Calculated properties

Calculations on Cu2PdTe4 [Imma] with DFT (r2SCAN) yield an ε′(633 nm) of -5.8 and an imaginary relative permittivity (2nk) at 633 nm of 14.
With hybrid DFT (HSE06), we obtain for Rb2NbPdS4 [Fddd] a theoretical Eg^dir of 1.24 eV.
Calculations on La2Pd6Zn [P-3m1] with DFT (r2SCAN) yield an electric field gradient Vzz at La of -3.30 ×10²¹ V/m², a La quadrupolar asymmetry parameter ηQ of 0.00, a La quadrupolar coupling constant CQ (absolute value) of 16.4 MHz, a frequency of the uppermost La NQR line of 3.52 MHz, an electric field gradient Vzz at Pd of -12.5 ×10²¹ V/m² and a Pd quadrupolar asymmetry parameter ηQ of 0.75.
Calculations on Sn7Te10 [R-3m] with r2SCAN+rVV10 yield a Sn–Te nearest-neighbor distance of 2.96 Å.
With r2SCAN+rVV10, we obtain for Tl2HgZrCl6 [R3] an electron density-of-states effective mass of 10 m_e, an effective density of states at the conduction band edge at room temperature of 8.4e+20 cm⁻³, a gap to the next-higher conduction band of 0.00 eV, a hole effective mass of 7.6 m_e, a mdh* of 7.6 m_e and a valence-band effective DOS at room temperature of 5.3e+20 cm⁻³.
Calculations on HfPd6Sb [P4/mmm] with DFT (r2SCAN) yield a D(EF) of 0.47 per eV per atom.
Calculations on BiBO3 [R-3c] with DFT (r2SCAN) yield an energy above hull (E_hull) of 17 meV per atom, a cohesive energy per atom of 5.37 eV atom⁻¹, a density ρ of 6.82 g/cm^3 and a SOC-corrected formation energy of -1.859 eV atom⁻¹.
With DFT (r2SCAN), we obtain for V2Ru3Pt3 [Pmmm] an average QTAIM atomic volume of V of 9.0 Å³, an average QTAIM atomic volume of Ru of 14.4 Å³ and an average QTAIM atomic volume of Pt of 16.7 Å³.